Simulation summary

U3Al2Si3 (I4cm), Nb substituting for U (10-fold site), 1 in 12; MS0 (remark: doubtful: it includes the strain energy of another functional's geometry); ΔE_sub: -1.3 eV
SrZrPdTe3 (P21/m), Fe atom occupying a Pd lattice site (FePd), 1 in 4; r2SCAN meta-GGA; ΔE_sub: 1.2 eV
rock-salt MnN (Fm-3m), H substituting for N, 1 in 16; MACE-MPA-0 (machine-learned potential) (remark: not the ground state); ΔE_sub: 0.1 eV
ZrSnS2Se2 (C2/m), Sb atom occupying a Sn lattice site (SbSn), 1 in 6; PET-OMAD-S+D3(BJ) (machine-learned potential); ΔE_sub: 0.5 eV
Ta3B4 (Immm), Br atom occupying a B lattice site (BrB) (3-fold site), 1 in 20; optPBE-vdW (remark: doubtful: it includes the strain energy of another functional's geometry); ΔE_sub: 10.3 eV
Ba2LaTaO6 (R-3), Pb atom occupying a Ta lattice site (PbTa), 1 in 4; PET-OMat-S (machine-learned potential); ΔE_sub: 8.4 eV
HfTe5 (Cmcm), Ta atom occupying a Hf lattice site (TaHf), 1 in 6; rVV10 (remark: doubtful); ΔE_sub: 1.7 eV
CuAu-ordered CuInS2 (P-4m2), Re substituting for In, 1 in 8; r2SCAN meta-GGA; ΔE_sub: 2.9 eV
LiSrP (P-6m2), Lu substituting for Sr, 1 in 8; optPBE-vdW (remark: doubtful: it includes the strain energy of another functional's geometry); ΔE_sub: 0.8 eV
MgCN2 (R-3m), Na substituting for Mg, 1 in 16; HSE06 hybrid DFT (remark: doubtful: it includes the strain energy of another functional's geometry); ΔE_sub: 3.6 eV
Ta2Nb4As3P3 (Cm), V substituting for Nb (site 1 of 4), 1 in 12; PET-OMat-S (machine-learned potential); ΔE_sub: 0.6 eV
CoGa2 (Fddd), Fe atom occupying a Co lattice site (FeCo), 1 in 12; GGA-PBEsol; ΔE_sub: 0.2 eV
ordered Sn0.125Si0.375Ge0.5 (Fmm2), In atom occupying a Sn lattice site (InSn), 1 in 4; r2SCAN+SOC; ΔE_sub: 0.4 eV
InN (F-43m), Re atom occupying an In lattice site (ReIn), 1 in 16; r2SCAN+rVV10; ΔE_sub: 2.2 eV
ordered In0.75Ga0.25As (Amm2), Ge atom occupying an In lattice site (GeIn) (site 2 of 4), 1 in 12; SevenNet-0 (machine-learned potential); ΔE_sub: 0.5 eV
TaNbVC2 (R3m), B atom occupying a C lattice site (B_C) (next to 3 Ta and 3 V), 1 in 14; r2SCAN meta-GGA; ΔE_sub: 0.1 eV
ordered SnS1.25Se0.25Te0.5 (Pm), Br atom occupying a S lattice site (BrS) (site 5 of 5), 1 in 10; rVV10; ΔE_sub: -0.5 eV
CdI2-type PdTe2, Hf atom occupying a Pd lattice site (HfPd), 1 in 9; GGA-PBEsol; ΔE_sub: 0.0 eV
In3Ga3PAs5 (Pm), Zn atom occupying an In lattice site (ZnIn) (next to 2 As and 2 P), 1 in 6; DFT-LDA (remark: doubtful: it includes the strain energy of another functional's geometry); ΔE_sub: 0.4 eV
PtSSe (P-3m1), Ga atom occupying a Pt lattice site (GaPt), 1 in 8; DFT-LDA (remark: doubtful: it includes the strain energy of another functional's geometry); ΔE_sub: -0.4 eV
Pd6Sn2P (P31m), Al substituting for Sn, 1 in 12; GGA-PBEsol; ΔE_sub: -0.9 eV
GaAl4NAs4 (Cm), Te atom occupying an As lattice site (TeAs) (site 1 of 4), 1 in 20; r2SCAN+SOC (remark: doubtful: it includes the strain energy of another functional's geometry); ΔE_sub: 1.1 eV
BaSr2Pd (Cmcm), Hf substituting for Sr, 1 in 12; MS1 (remark: doubtful: it includes the strain energy of another functional's geometry); ΔE_sub: 1.3 eV
BaMgAu (P-6m2), K atom occupying a Ba lattice site (KBa), 1 in 8; optB88-vdW (remark: doubtful: it includes the strain energy of another functional's geometry); ΔE_sub: 0.8 eV